Simulation summary

Calculations on PdUSe4 [P2/m] with HSE06 hybrid DFT yield a theoretical lowest direct bandgap of 0.32 eV.